tetragonal ordered In0.5Al0.5P (P-4m2, No. 115), germanium-for-indium substitution by r2SCAN meta-GGA => Bader charge of the Ge atom (defect charge +1) 0.79 e